Computed values

elementary step AlH2Cl* → AlH2* + Cl* on D0₂₃-type ZrAl3(110) with Al termination; harmonic transition-state theory on optB88-vdW//rev-vdW-DF2 (remark: the same calculation in rev-vdW-DF2 missed its lab check on barriers); log10 of the rate constant of the forward reaction in s⁻¹ at 200 °C: 9.4; log10 of the rate constant of the forward reaction in s⁻¹ at 300 °C: 10.0; log10 of the rate constant of the forward reaction in s⁻¹ at 400 °C: 10.4; log10 of the backward rate constant in site⁻¹ s⁻¹ at 300 °C and unit coverages: 11.1; base-10 logarithm of the reactive sticking coefficient at 300 °C: 0.0